Computed values

Crystal, Case, Functional, Remark, C 1s core-level shift relative to C bonded to 3 H and Ga in gas-phase GaMe3 [eV]
a-HfO2 (6.7 F/nm²), "C atom (bonded to 3 H and Ga; C-Ga 1.99 Å) of intact adsorbed GaMe3, coverage 0.84 per nm²", HSE06 ΔSCF on r2SCAN+rVV10 geometries, "not checked against measurements; one small patch, and a learned potential made the glass; the surface is metastable, as it has a lower form", -0.38